DFT results

orthorhombic perovskite sodium manganese trifluoride was studied in SCAN, where its shear modulus (isotropic average) equals 29.4 GPa, its polycrystalline Young's modulus E equals 77.6 GPa, its isotropic Poisson's ratio equals 0.318, its single-crystal elastic constant C11 equals 133 GPa, its single-crystal elastic constant C12 equals 46.8 GPa and its single-crystal elastic constant C13 equals 59.4 GPa. chalcopyrite manganese germanium diarsenide was studied in optB86b-vdW (remark: in its own antiferromagnetic order), where its total magnetic moment per atom equals 0.00 Bohr magnetons per atom.